crystal, symmetry, case, functional, remark, result
W, Im-3m, "randomly placed Ru atoms on W sites, 3.0 per 100 lattice sites", DFT-PBEsol, -, minimum interatomic distance r_min for Ru-Ru pairs 2.87 angstrom; d_min(Ru–W) 2.64 angstrom; minimum interatomic distance r_min for W-W pairs 2.67 angstrom
intermetallic RuAl, "Pm-3m, no. 221", "vacancy-mediated gallium diffusion, on Al's site, paired with a vacancy of Al", optB86b-vdW on r2SCAN geometries, the same calculation in r2SCAN missed its lab check; a structure wasn't relaxed in its final electronic state; an upper bound; the vacancy wasn't relaxed in its final electronic state, diffusion activation energy at constant vacancy concentration 2.90 eV
Si–Si bond scission by OH⁻ in water for the silicon model cluster Si(SiH3)F2–SiH3, -, "1 further explicit water, etchant at 1 mol/L, associative path", B3LYP-D4/C-PCM, this method missed its lab check; with so few waters the barrier may be far off, Gibbs free energy at 25 °C of the upper point relative to the lower point (points taken from the ωB97M-V barrier) 48.3 kJ mol⁻¹
V_O near the Al2SiO5/GaN(0001) interface, -, "3.0 Å into the amorphous Al2SiO5 from interface 1, the Ga face, (0001), of GaN against Al2SiO5, at a site bonded to 1 Al + 1 Si", hybrid DFT (HSE06), one site in one model, M_tot (spin) for charge state +2 0.00 Bohr magnetons; smallest Si-Al spacing across the vacancy for defect charge +2 4.53 angstrom
3C-SiC, "F-43m, no. 216", "silicon-site silver (Ag(Si)), 3C polytype, charge -1, spin 1, about C3v symmetry, nucleus: C with 4 Si at 1.87 to 1.90 Å, 2.92 Å from the atom with the most spin, mean of 6 alike", PBEsol on HSE06 geometries, -, "¹³C Fermi contact term a 8.08 MHz; dipolar part of the ¹³C hyperfine interaction, (A∥ − A_iso)/2 2.03 MHz; N↑ − N↓ in the atom's Voronoi cell 0.038 electrons"
an O vacancy with added H near the interface of HfO2 on GaN(0001), -, "0.8 Å into the amorphous HfO2 from interface 1, the Ga face, (0001), of GaN against HfO2", hybrid DFT (HSE06), one site in one model; the passivant doesn't stay bonded at the defect; includes a wider rearrangement of the stack; this method missed its lab check, (+3/+1) charge transition level above the VBM of GaN 1.48 eV
alpha-quartz SiO2, -, "gallium–arsenic defect pair (Ga(Si)–As(Si)), charge +1, spin 1/2, about C1 symmetry, nucleus: As with 4 O at 1.65 to 1.68 Å, part of the defect, 4.39 Å from the atom with the most spin", hybrid DFT (HSE06), "HSE06, which gave the structure, may spread the hole too far", ⁷⁵As nuclear quadrupole coupling constant -40.4 MHz; quadrupolar asymmetry parameter η_Q 0.51; N↑ − N↓ in the atom's Voronoi cell 0.000 electrons
silicon diffusion along the CSL heterointerface of W(110) and N-terminated TiN(111), -, "matched at 14:13 surface cells, rotated by 0.8°, TiN strained by 0.8% and -2.2%", RPBE, the same calculation in r2SCAN missed its lab check; an idealized interface, energy of the segregated solute minus that at its most stable site in bulk W -0.40 eV
an O vacancy near the interface of HfO2/SiO2 on Si(001) (model 2), -, "2.0 Å into the amorphous HfO2 from interface 3, the second interface of SiO2 with HfO2, at a site bonded to 3 Hf", hybrid DFT (HSE06), one site in one model; one charge is only metastable; the glass itself may hold the carrier; the defect moves or rebonds away from this site; a lower structure may be missing; this method missed its lab check; includes rebonding, ΔQ (+2/0) 24.7 amu^½ Å
amorphous-phase GeSe, -, "one H2O molecule, at one cell's bottleneck, centred 2.62 Å from the nearest atom of the undisturbed glass, closest contact H to Se 2.33 Å", transition-state theory on r2SCAN+rVV10, not checked against measurements; a learned potential made the glass; may hold only below about 10^4 Pa; uncertain by an order of magnitude or more; a real film may be far more permeable, log10 P at 25 °C for that cell (dilute-gas permeability P in mol/(m·s·Pa)) -16.6
platinum diffusion along the CSL heterointerface of Ru(0001) and Ti-terminated TiN(111), -, "matched at 16:13 surface cells, rotated by 13.9°, TiN strained by 0.3% and 0.3%", DFT-PBEsol, the same calculation in r2SCAN missed its lab check; an idealized interface, "energy of substitutional Pt above the most favourable Pt configuration there 0.00 eV; relative energy of the substitutional Pt–vacancy pair on Ru sites, referenced to the most stable Pt state there 1.74 eV"
amorphous In-Ga-Zn oxide (In:Ga:Zn = 1:3:2), -, "O atom (bonded to 2 In and 2 Zn; 3.78 Å from the defect) at interstitial H (charge +1; as a hydroxyl; nearest metals Zn at 2.5 Å, Zn at 2.5 Å, In at 2.6 Å, In at 2.7 Å and In at 2.8 Å)", DFT (r2SCAN), such values missed their lab check; a learned potential made the glass, C_Q(¹⁷O) 3.57 MHz; η_Q 0.54
aluminum nitride (AlN), -, "nitrogen–scandium defect pair (N(i)–Sc(Al)), in its lowest form at each charge", hybrid DFT (HSE06), not checked against measurements, "(+/0) thermodynamic transition level above the valence band edge 1.74 eV; pressure coefficient of the energy separation from the VBM up to the (+1/0) level -9 meV/GPa; shift per unit pressure of the (+1/0) trap depth measured from the conduction band edge, E_C − E_T 53 meV/GPa"
anatase TiO2 (I41/amd) doped with Cl on 0.781% of the O sites (4.6×10²⁰ cm⁻³), -, "periodic array of neutral dopants, at the undoped r2SCAN lattice, site symmetry m, no spin-orbit coupling", DFT (r2SCAN), "not checked against measurements; another form is close in energy, and other methods may prefer it", cell volume times rms matrix element of the dopant potential between conduction states separated by 0.66 Å⁻¹ and lying 0.12 eV from the band edge 30 eV Å³
"scission of the In-O bond of In(OH)2(H2O)-OSn(OH)3 by HCl in aqueous medium, with In(OH)2(H2O)-OSn(OH)3 a cluster model of an oxide of In, Ga, Zn or Sn such as IGZO or ITO", -, "3 further explicit waters, etchant at 1 mol/L, its parts already together, a path on which the metal first binds the new group", r2SCAN-D4/SMD//B3LYP-D4, "this method missed its lab check; includes the metal's uptake of water; the metal may hold too few waters; forms with a further bridge, which can be much lower, were left out", "first transition-state free energy referenced to the reactants at infinite separation (indium–chlorine bond formation, 25 °C) -106.0 kJ mol⁻¹; Gibbs free energy of the product complex relative to the separated reactants at 25 °C -128.9 kJ mol⁻¹"
bare Re(0001), -, "ordered monolayer of the carboxylic acid C5H10O2 (R-COOH → RCOO* + ½ H2, R = butyl), 4.36 molecules per nm², 2 per cell", rev-vdW-DF2, -, gauche defect count of the molecular tails 0 per cell; ⟨N_bonds⟩ (molecule–surface) 2 per molecule; bond length ⟨r(O_mol–Re_surf)⟩ 2.13 angstrom
"anatase TiO2(001) with 4.7 terminal OH groups per nm², hydroxylated", -, "etch step *Ti + *OH + HCl(g) → *Ti-Cl + H2O(g) (HCl turning OH into H2O), 1.28 nm² cell", HSE06-D3(BJ)//r2SCAN+rVV10, not checked against measurements; a better way to the gas may need less, reaction energy of the product desorption step 1.75 eV
O dangling bond on an O with a single Al neighbor near the interface of amorphous Al2O3 on single-layer MoS2, -, 0.3 Å into the amorphous Al2O3 from interface 2, HSE06+D3(BJ), one site in one model; a metastable level; includes a wider rearrangement of the stack; the carrier is trapped on other atoms nearby; not converged with the cell's size; this method missed its lab check; includes rebonding, ΔQ (+1/0) 3.8 amu^½ Å
"amorphous Si2N2O with 1.7 NH2, 3.4 OH and 3.4 NH per nm², after adsorbing 5.1 HCl per nm²", -, 1.18 nm² cell, r2SCAN+rVV10, "a rebuilt layer, which a real surface needn't reach; one patch of a glass that a learned potential made; the starting surface has a lower form", average Bader charge before modification on lifted surface N bonded to 2 added H -1.59 e; average Bader charge after modification on lifted surface N bonded to 2 added H -1.13 e
polar orthorhombic (Pca21) Hf0.5Zr0.5O2 with Y on 3.12% of the cation sites and P on 3.12% of the cation sites, -, "stress-free, one quasi-random Hf15Zr15YPO64 cell, lowest unconstrained path found for polarization reversal in 32 formula units", HSE06 on r2SCAN+rVV10 geometries, not checked against measurements; its saddle is one of uniform reversal, switching barrier E_b 27.7 meV per formula unit
2H-WSe2 (P63/mmc) substitutionally doped with antimony to 6.7×10²⁰ cm⁻³ (2.08% of the selenium sites), -, "bulk layered crystal, periodic array of neutral dopants, at the undoped r2SCAN+rVV10 lattice, no spin-orbit coupling", LAK on r2SCAN+rVV10 geometries, the same calculation in HSE06 missed its lab check; the sampled k-points may miss some valleys, optical m* for p-type carriers 0.915 m0; bare plasma energy 1.01 eV
gaseous RhOCl2, -, name: dichlorooxorhodium, binary-encounter-Bethe (BEB) theory on G0W0 levels//ωB97X-D3(BJ), not checked against measurements, σ_max (total electron-impact ionization) 13.1 Å²; position of the maximum in the electron ionisation cross-section 78 eV
"Ge(100)-(2×1) with 0.5 ML SH and 0.5 ML H (one of each on every dimer, SH all on one side of the row)", -, "band of the Ge-H stretch of GeH bonded to three Ge (4 modes per cell) at the reacting site after the step S-H* + HfCl4 → S-HfCl3* + HCl, 1.3 nm² cell", rev-vdW-DF2, the product may have lower forms, intensity-weighted band centre (harmonic) 2008 cm-1
production of NiPr2⁻ plus SeCl by dissociative attachment of a free electron to vapor-phase SeCl(NiPr2), -, -, PBE0-D3(BJ)//ωB97X-D3(BJ), not checked against measurements, thermochemical threshold E_th(0 K) 1.65 eV
amorphous InGaO_x (In/Ga = 1/2), -, "Ga atom (with a share of the trapped electrons; neighbours O at 1.87, 1.99 and 2.07 Å; nearest metal In at 2.62 Å; 1.78 Å from the defect) at an O vacancy holding one H (charge -1; as H on metal; the missing O was bonded to 2 In and 1 Ga; nearest metals In at 1.6 Å, Ga at 1.8 Å, In at 2.5 Å, Ga at 3.1 Å and Ga at 3.3 Å)", LAK ΔSCF on r2SCAN geometries, "not checked against measurements; a learned potential made the glass; metals trap two of the electrons, and in HSE06 such forms are almost never as stable as charge +1; without the cell's charged background, about 0.2 eV higher per unit of positive charge", "E_B(Ga 2p) − ⟨E_B(Ga 2p, defect-free film)⟩ -0.29 eV"
amorphous InGaO_x (In/Ga = 2/1), -, "Ga atom (neighbours O at 1.88, 1.89, 1.91, 1.92 and 2.15 Å; nearest metal Ga at 2.96 Å), defect-free, quenched sample 7", r2SCAN ΔSCF, not checked against measurements; a learned potential made the glass, "E_B(Ga 2p) − ⟨E_B(Ga 2p, defect-free film)⟩ -0.44 eV"
Si–Si bond breaking by F⁻ attack on SiH2(SiH3)-SiH3 in water (cluster model for Si), -, "no further explicit waters, etchant at 1 mol/L, associative path", r2SCAN-D4/SMD//B3LYP-D4, "this method missed its lab check; with so few waters the separated reactants lie too high, so the etchant seems too reactive", Gibbs energy of the addition intermediate at 25 °C measured from the isolated reactants -31.9 kJ mol⁻¹; Gibbs free energy of the product complex relative to the separated reactants at 25 °C 15.7 kJ mol⁻¹
amorphous GaZnO_x (Ga/Zn = 5/1), -, "Ga atom (bonded to 4 O at 1.84 to 1.90 Å) (the lower in coupling of 2 such), defect-free, quenched sample 7", r2SCAN with semicore states, "such values missed their lab check; a learned potential made the glass; the sign means little, as η is near 1", ⁷¹Ga C_Q 15.9 MHz
theta-Al2O3, "C2/m, no. 12", "vacancy–chlorine defect pair (V(O)–Cl(O)), in the lowest form on its migration path", DFT (r2SCAN), a rival form or path lies close; not checked against measurements, "lowest of the three principal elastic dipole components, charge +1, Fermi level pinned to the VBM (positive = lattice dilation) 4.5 eV; median eigenvalue of P_ij for q = +1 and E_F = E_v (positive = lattice expansion) 6.7 eV; largest elastic dipole eigenvalue at charge +1, Fermi energy at the valence-band maximum (positive if the lattice expands) 15.7 eV"
bilayer of H-WSeTe (Se-W-Te from the bottom) in AbA BcB stacking, -, "sites lettered from the bottom, anions in capitals", HSE06 on r2SCAN+rVV10 geometries, not checked against measurements, theoretical electronic band gap 1.17 eV
interstitial hydrogen near the Al2O3/Si(001) heterointerface, -, "0.0 Å into the amorphous Al2O3 from interface 2, the lower (001) face of Si against Al2O3, bonded to 1 Si at charge +1, bonded to 1 Si at charge -1, Fermi level at the VBM of Si, against H2 molecules", HISS, one site in one model; not checked against measurements, defect formation energy E_f for q = +1 0.12 eV; defect formation energy E_f for q = -1 0.92 eV
hafnium boride (HfB2), "P6/mmm, no. 191", chlorine trapped by the boron vacancy, r2SCAN+rVV10 on rescaled r2SCAN geometries, not checked against measurements, log₁₀ c_v for 50% Cl trapping at 100 °C (c_v in vacancies per host atom) -84.8; log₁₀ c_v for 50% Cl trapping at 400 °C (c_v in vacancies per host atom) -47.3; log₁₀ c_v for 50% Cl trapping at 800 °C (c_v in vacancies per host atom) -29.9